{"compound": "BeCd2Mg3Se6", "space_group": "P3m1, no. 156", "method": "HSE", "ΔHf [eV atom⁻¹]": -1.05}